Calculated properties

| Formula | Method | Remark | Result |
|---|---|---|---|
| Al_ad on the S-terminated surface of free-standing monolayer WSSe (Janus 2H) | r2SCAN+rVV10 | - | stable defect charge q (EF = midgap) 1 e |
| an adatom of Si on free-standing monolayer 1T-PtSe2 | r2SCAN+rVV10 | - | stable defect charge q (EF = midgap) 0.00 e |
| Zr-site Fe in free-standing 1T-ZrS2 single layer | dielectric-dependent range-separated hybrid r2SCAN | - | stable defect charge q (EF = midgap) -1 e; highest thermodynamically stable charge state 1 e; lower limit of the stable charge-state range -2 e |
| Si_Se in a penta-PdSe2 single layer without substrate | r2SCAN+rVV10 | - | stable defect charge q (EF = midgap) 0.00 e |
| manganese ad-atom on a single freestanding sheet of 2H-phase WS2 | HSE06 hybrid DFT | - | stable defect charge q (EF = midgap) 1 e; highest thermodynamically stable charge state 1 e; lower limit of the stable charge-state range 0.00 e |
| OH on Se's site in free-standing monolayer SnSe (puckered) | dielectric-dependent range-separated hybrid r2SCAN | - | stable defect charge q (EF = midgap) 1 e; highest thermodynamically stable charge state 1 e; lower limit of the stable charge-state range -1 e |
| gallium ad-atom on a single freestanding sheet of 2H-phase MoTe2 | r2SCAN+rVV10 | - | stable defect charge q (EF = midgap) 1 e |
| Co on W's site beside an adatom of H in free-standing monolayer 2H-WSe2 | HSE06 hybrid DFT | - | stable defect charge q (EF = midgap) 0.00 e; highest thermodynamically stable charge state 1 e; lower limit of the stable charge-state range -1 e |
| an adatom of F on free-standing monolayer GeSe (puckered) | HSE06 hybrid DFT | - | stable defect charge q (EF = midgap) -1 e; highest thermodynamically stable charge state 1 e; lower limit of the stable charge-state range -1 e |
| S on Te's site in free-standing monolayer 2H-WTe2 | r2SCAN+rVV10 | - | stable defect charge q (EF = midgap) 0.00 e |
| W atom at an interstitial site inside a suspended 2H-MoS2 monolayer | r2SCAN+rVV10 | - | stable defect charge q (EF = midgap) 0.00 e |
| Hf-site Sc in free-standing 1T-HfS2 single layer | rev-vdW-DF2 | - | stable defect charge q (EF = midgap) -1 e |
| Se-site Sb in free-standing 1T-SnSe2 single layer | HSE06 hybrid DFT | a charge is only barely stable | stable defect charge q (EF = midgap) 1 e; highest thermodynamically stable charge state 1 e; lower limit of the stable charge-state range -1 e |
| Pt-site Os in free-standing 1T-PtS2 single layer | r2SCAN+rVV10 | - | stable defect charge q (EF = midgap) 0.00 e |
| C_Se–V_Se complex with both defects in the same Se plane of free-standing monolayer 2H-MoSe2 | rev-vdW-DF2 | - | stable defect charge q (EF = midgap) 0.00 e |